Simulation summary

Within DD-r2SCAN, the Cr<sub>Sn</sub> defect in rutile O<sub>2</sub>Sn (ground-state structure at each charge state q) (remark: the supercell may bias an open shell's anisotropy; not checked against measurements) is found to have an algebraically smallest eigenvalue of P<sub>ij</sub>, the elastic dipole tensor, in the 0 charge state (positive if the crystal expands) of -13.2 eV, an intermediate principal elastic dipole component, charge 0 (sign convention: positive = expansive) of -12.0 eV and a largest principal value of the elastic dipole tensor in charge state 0 (positive for lattice expansion) of -9.8 eV. Within HSE06, F on O's site next to Zn on Al's site in alpha-Al2O3 in R-3c (in its lowest form at each charge) (remark: not checked against measurements) is found to have a lowest diagonal component of the elastic dipole tensor in its principal axes, for charge state -2 and a Fermi level at the valence band edge (positive if it swells the crystal) of 6.0 eV, a middle eigenvalue of the elastic dipole tensor, charge state -2, E<sub>F</sub> at the valence band maximum (positive for lattice expansion) of 24.4 eV and a largest principal value of the elastic dipole tensor in charge state -2 with the Fermi level at the VBM (positive for lattice expansion) of 30.1 eV. Within DD-r2SCAN, Si on Ga's site next to Si on Ga's site in zinc-blende GaP in F-43m (in its lowest form at each charge) (remark: not checked against measurements) is found to have an algebraically smallest eigenvalue of P<sub>ij</sub>, the elastic dipole tensor, in the 0 charge state (positive if the crystal expands) of -6.0 eV, an intermediate principal elastic dipole component, charge 0 (sign convention: positive = expansive) of -4.4 eV and a largest principal value of the elastic dipole tensor in charge state 0 (positive for lattice expansion) of 1.7 eV. Within DD-r2SCAN, F<sub>O</sub>-Lu<sub>Hf</sub> in monoclinic HfO<sub>2</sub> in P2<sub>1</sub>/c (ground-state structure at each charge state q) (remark: the supercell may bias an open shell's anisotropy; not checked against measurements) is found to have a lowest diagonal component of the elastic dipole tensor in its principal axes, for charge state +1 and a Fermi level at the valence band edge (positive if it swells the crystal) of 4.1 eV, a middle eigenvalue of the elastic dipole tensor, charge state +1, E<sub>F</sub> at the valence band maximum (positive for lattice expansion) of 6.9 eV and a largest principal value of the elastic dipole tensor in charge state +1 with the Fermi level at the VBM (positive for lattice expansion) of 8.8 eV.